MACE-MPA-0 (machine-learned potential) predicts that V2Mo3 [R-3m] (remark: without LO-TO splitting) has a highest phonon wavenumber at q = 0 (without LO–TO splitting) of 259 cm^-1.